DFT results

Compound, Space group, Case, Theory, Remark, Conduction-band effective mass [m_e]
Li6TaBiO8, Fmm2, -3% uniaxial strain along [010], PBEsol, -, 1.00
KMgBiI6, "P312, no. 149", -, TASK, -, 2.16
CdGa2SnAs4, "I-42m, no. 121", -, r2SCAN, doubtful: the gap is so narrow that the bands may be inverted, 0.02
BaAgAsO4, "P-42c, no. 112", -, r2SCAN, -, 0.48
Si2HCl5, P21/c, -, r2SCAN+D3(BJ), doubtful, 2.24
PbGeBr4, "P2/m, no. 10", -, HSE06, -, 0.39
C10H6Tl2F4N4, "C2/m, no. 12", 1 GPa, HSE06+D3(BJ), -, 1.71
SrAgTeI, "P4/nmm, no. 129", -, HSE06, -, 0.26